Simulation summary

SevenNet-l3i5 (machine-learned potential) predicts that the neutral point defect V_Se (next to 1 Ta and 2 W) in a sheet of TaWS2Se2 (36-atom cell, from the pure elements) has a formation energy E_f of 1.73 eV.